Simulation summary

[DFT-r2SCAN] Ru5MnV2 in I4/mmm: number of electrons in occupied 3d states per V atom = 3.8, occupied V 3d band centre relative to EF = -2.04 eV, number of electrons in occupied 3d states per Mn atom = 5.6, occupied Mn 3d band centre relative to EF = -2.76 eV, number of electrons in occupied 4d states per Ru atom = 7.3, occupied Ru 4d band centre relative to EF = -2.84 eV
[r2SCAN+rVV10] C14H10ClN3O4 in P-1: number of electrons in occupied 2p states per N atom = 3.1, centre of gravity of the occupied N 2p states with respect to the top of the valence band = -6.85 eV, number of electrons in occupied 3p states per Cl atom = 5.1, centre of gravity of the occupied Cl 3p states with respect to the top of the valence band = -3.23 eV
[DFT-r2SCAN] Ba2Pd4AuGa3 in P-4m2: number of electrons in occupied 5p states per Ba atom = 5.9, occupied Ba 5p band centre relative to EF = -13.40 eV, number of electrons in occupied 4d states per Pd atom = 9.4, occupied Pd 4d band centre relative to EF = -3.02 eV, number of electrons in occupied 5d states per Au atom = 9.7, occupied Au 5d band centre relative to EF = -4.33 eV
[DFT-r2SCAN] Sn13Pt4Ca7 in P4/m: number of electrons in occupied 5d states per Pt atom = 9.1, occupied Pt 5d band centre relative to EF = -3.78 eV, number of electrons in occupied 5s states per Sn atom = 1.5, occupied Sn 5s band centre relative to EF = -7.46 eV, number of electrons in occupied 5p states per Sn atom = 3.1, occupied Sn 5p band centre relative to EF = -2.79 eV